Computed values

r2SCAN gives KAlSi [P63/mmc] an effective mass of electrons of 0.35 m_e.
TASK gives tetragonal beryllium mercury magnesium telluride (BeHg$_2$MgTe$_4$) [I$\bar{4}$, No. 82] a hole effective mass (harmonic mean over directions) of 0.292 m_e.